MnO₈W₂Y in #2 by r2SCAN+U -> bulk modulus 139 GPa